Computed values

Q: What does rev-vdW-DF2 give for the HI* dissociation step to H* + I* on Al₃Sc(111), Al/Sc termination, 6.0 I per nm² precoverage (1.16 nm² surface supercell)?
A: The I-H distance in the transition state (breaking bond) is 1.99 Å, the magnitude of the transition state's imaginary frequency (rigid slab) is 545 cm-1, the net Bader charge on the adsorbate in the transition state is -0.65 e and the zero-point correction to the forward barrier is -0.09 eV.

Q: What does rev-vdW-DF2 give for HI(ads) + O(ads) → OH(ads) + I(ads) on Si/Ti-terminated Ti₅Si₃(0001) (remark: the program warned about an electronic state; the barrier may be far too high, as the path may not begin at the reactant's lowest pose)?
A: The I-H distance in the transition state (breaking bond) is 1.69 Å, the H-O distance in the transition state (forming bond) is 1.71 Å, the magnitude of the transition state's imaginary frequency (rigid slab) is 295 cm-1 and the zero-point correction to the forward barrier is -0.01 eV.